Formula & System & Theory & Remark & Result \\
\hline
amorphous mixed oxide of indium, gallium and zinc in the atomic proportions 4:1:1 & O atom (of a hydroxyl; neighbours Ga at 2.05 Å (which has 6 O), In at 2.26 Å (5 O), In at 2.34 Å (6 O); H at 0.991 Å; 0.99 Å from the defect) at interstitial H (charge +1; as a hydroxyl; nearest metals Ga at 2.7 Å, In at 2.7 Å, In at 2.8 Å, In at 2.9 Å and In at 3.0 Å) & r²SCAN with a full core hole & such values missed their lab check; a learned potential made the glass; includes a lasting rearrangement of the glass & shift of the onset of the O K-edge absorption (relative to the same atom without the defect) 1.89 eV; shift of the centroid of the O K-edge absorption (relative to the same atom without the defect) 0.98 eV \\
amorphous mixed oxide of indium, gallium and zinc in the atomic proportions 1:3:2 & O atom (of a hydroxyl; neighbours Zn at 1.95 Å (which has 5 O), In at 2.10 Å (6 O); H at 0.983 Å; 0.98 Å from the defect) at interstitial H (charge +1; as a hydroxyl; nearest metals Zn at 2.3 Å, In at 2.6 Å, Ga at 2.8 Å, Zn at 2.9 Å and Ga at 2.9 Å) & r²SCAN with half a core hole & such values missed their lab check; a learned potential made the glass; includes a lasting rearrangement of the glass & shift of the onset of the O K-edge absorption (relative to the same atom without the defect) 2.29 eV; shift of the centroid of the O K-edge absorption (relative to the same atom without the defect) 1.25 eV \\
In-Zn-O in the amorphous phase (In:Zn at. ratio 1:1) & O atom (of a hydroxyl; neighbours Zn at 2.03 Å (which has 4 O), In at 2.22 Å (6 O), In at 2.41 Å (5 O); H at 0.980 Å; 0.98 Å from the defect) at interstitial H (charge +1; as a hydroxyl; nearest metals In at 2.4 Å, Zn at 2.4 Å, In at 2.7 Å, Zn at 2.7 Å and In at 2.7 Å) & LAK with a full core hole on r²SCAN geometries & such values missed their lab check; a learned potential made the glass & shift of the onset of the O K-edge absorption (relative to the same atom without the defect) 2.14 eV; shift of the centroid of the O K-edge absorption (relative to the same atom without the defect) 0.86 eV \\
amorphous mixed oxide of indium, gallium and zinc in the atomic proportions 3:1:2 & O atom (neighbours Ga at 1.85 Å (which has 4 O), Zn at 2.00 Å (3 O), In at 2.05 Å (5 O), Zn at 2.42 Å (6 O); 2.78 Å from the defect) at an O vacancy (charge 0; the missing O was bonded to 1 In and 2 Zn; nearest metals Zn at 1.7 Å, Zn at 1.8 Å, In at 1.8 Å, In at 3.2 Å and Ga at 3.5 Å) & r²SCAN with half a core hole & such values missed their lab check; a learned potential made the glass & shift of the onset of the O K-edge absorption (relative to the same atom without the defect) -0.23 eV; shift of the centroid of the O K-edge absorption (relative to the same atom without the defect) -0.22 eV \\
Ga$_2$O$_3$ in the amorphous state & O atom (neighbours Ga at 1.86 Å (which has 5 O), Ga at 1.88 Å (4 O), Ga at 2.01 Å (4 O); 2.1 Å from the defect) at an O vacancy (charge +2; the missing O was bonded to 3 Ga; nearest metals Ga at 1.9 Å, Ga at 2.2 Å, Ga at 2.9 Å, Ga at 3.0 Å and Ga at 3.2 Å) & r²SCAN with a full core hole & such values missed their lab check; a learned potential made the glass; includes a lasting rearrangement of the glass & shift of the onset of the O K-edge absorption (relative to the same atom without the defect) 0.25 eV; shift of the centroid of the O K-edge absorption (relative to the same atom without the defect) -0.13 eV \\
Ga-Zn-O in the amorphous phase (Ga:Zn at. ratio 1:2) & O atom (of a hydroxyl; neighbours Zn at 1.97 Å (which has 4 O), Zn at 2.01 Å (5 O), Zn at 2.05 Å (4 O); H at 0.980 Å; 0.98 Å from the defect) at interstitial H (charge +1; as a hydroxyl; nearest metals Zn at 2.3 Å, Zn at 2.4 Å, Ga at 2.5 Å, Zn at 2.5 Å and Zn at 2.6 Å) & r²SCAN with half a core hole & such values missed their lab check; a learned potential made the glass & shift of the onset of the O K-edge absorption (relative to the same atom without the defect) 2.78 eV; shift of the centroid of the O K-edge absorption (relative to the same atom without the defect) 1.52 eV \\
amorphous InGaZnO4 of low density (5.53 g/cm³) & O atom (neighbours Ga at 1.87 Å (which has 4 O), Zn at 1.89 Å (4 O), In at 2.06 Å (5 O); 3.23 Å from the defect) at an O vacancy (charge 0; the missing O was bonded to 1 Ga and 3 Zn; nearest metals Zn at 1.7 Å, Ga at 1.8 Å, Zn at 2.2 Å, Zn at 3.3 Å and Zn at 3.5 Å) & LAK with a full core hole on r²SCAN geometries & such values missed their lab check; a learned potential made the glass & shift of the onset of the O K-edge absorption (relative to the same atom without the defect) -0.88 eV; shift of the centroid of the O K-edge absorption (relative to the same atom without the defect) 0.25 eV \\
amorphous In-Ga-Zn oxide (In:Ga:Zn = 1:4:1) & O atom (neighbours Ga at 1.84 Å (which has 4 O), Ga at 1.95 Å (5 O), Ga at 2.06 Å (5 O); 3.13 Å from the defect) at an O vacancy (charge 0; the missing O was bonded to 1 In, 1 Ga and 1 Zn; nearest metals Ga at 1.5 Å, In at 1.6 Å, Zn at 2.2 Å, Ga at 3.3 Å and Ga at 3.6 Å) & r²SCAN with half a core hole & such values missed their lab check; a learned potential made the glass & shift of the onset of the O K-edge absorption (relative to the same atom without the defect) 0.03 eV; shift of the centroid of the O K-edge absorption (relative to the same atom without the defect) 0.15 eV \\
Ga-Zn-O in the amorphous phase (Ga:Zn at. ratio 5:1) & O atom (neighbours Ga at 1.86 Å (which has 4 O), Ga at 1.87 Å (4 O), Zn at 1.97 Å (4 O); 2.23 Å from the defect) at an O vacancy (charge +2; the missing O was bonded to 2 Ga and 1 Zn; nearest metals Ga at 2.0 Å, Zn at 2.4 Å, Ga at 2.9 Å, Ga at 3.0 Å and Ga at 3.1 Å) & r²SCAN with half a core hole & such values missed their lab check; a learned potential made the glass; includes a lasting rearrangement of the glass & shift of the onset of the O K-edge absorption (relative to the same atom without the defect) 0.25 eV; shift of the centroid of the O K-edge absorption (relative to the same atom without the defect) -0.05 eV \\
Ga-Zn-O in the amorphous phase (Ga:Zn at. ratio 2:1) & O atom (of those within 4 Å) whose 1s level changes most at an O vacancy (charge +2) & LAK with a full core hole on r²SCAN geometries & such values missed their lab check; a learned potential made the glass; some sites include a lasting rearrangement of the glass & shift of the onset of the O K-edge absorption (relative to the same atom without the defect, mean over the 9 sites where it's bonded to 3 Ga) 0.26 eV; shift of the onset of the O K-edge absorption (relative to the same atom without the defect, mean over the 3 sites where it's bonded to 3 Ga and 1 Zn) -0.62 eV; shift of the onset of the O K-edge absorption (relative to the same atom without the defect, mean over the 3 sites where it's bonded to 1 Ga and 3 Zn) 0.09 eV; shift of the centroid of the O K-edge absorption (relative to the same atom without the defect, mean over 34 sites) -0.16 eV; shift of the centroid of the O K-edge absorption (relative to the same atom without the defect, lowest of 34 sites) -0.99 eV; shift of the centroid of the O K-edge absorption (relative to the same atom without the defect, highest of 34 sites) 0.62 eV \\
amorphous Ga-Zn oxide (Ga:Zn = 1:5) & O atom (neighbours Ga at 1.81 Å (which has 4 O), Zn at 1.95 Å (4 O), Zn at 1.95 Å (4 O); 3.22 Å from the defect) at an O vacancy (charge 0; the missing O was bonded to 1 Ga and 3 Zn; nearest metals Zn at 1.4 Å, Zn at 1.8 Å, Zn at 1.9 Å, Ga at 3.0 Å and Zn at 3.4 Å) & r²SCAN with a full core hole & such values missed their lab check; a learned potential made the glass; includes a lasting rearrangement of the glass & shift of the onset of the O K-edge absorption (relative to the same atom without the defect) -0.48 eV; shift of the centroid of the O K-edge absorption (relative to the same atom without the defect) -0.08 eV \\
In-Zn-O in the amorphous phase (In:Zn at. ratio 2:1) & O atom (neighbours In at 2.05 Å (which has 5 O), In at 2.13 Å (4 O), In at 2.19 Å (5 O); 3.24 Å from the defect) at an O vacancy (charge 0; the missing O was bonded to 3 In and 1 Zn; nearest metals In at 2.0 Å, In at 2.1 Å, In at 2.5 Å, Zn at 2.8 Å and In at 3.0 Å) & r²SCAN with half a core hole & such values missed their lab check; a learned potential made the glass; it may ionize in a larger cell & shift of the onset of the O K-edge absorption (relative to the same atom without the defect) -1.32 eV; shift of the centroid of the O K-edge absorption (relative to the same atom without the defect) -0.07 eV \\
amorphous mixed oxide of indium, gallium and zinc in the atomic proportions 1:1:2 & O atom (neighbours Ga at 1.87 Å (which has 4 O), Zn at 2.00 Å (4 O), In at 2.04 Å (4 O); 2.48 Å from the defect) at an O vacancy (charge +2; the missing O was bonded to 1 In, 1 Ga and 1 Zn; nearest metals In at 2.2 Å, Ga at 2.3 Å, Zn at 2.4 Å, Zn at 3.2 Å and Zn at 3.3 Å) & r²SCAN with half a core hole & such values missed their lab check; a learned potential made the glass & shift of the onset of the O K-edge absorption (relative to the same atom without the defect) -1.12 eV; shift of the centroid of the O K-edge absorption (relative to the same atom without the defect) -0.31 eV \\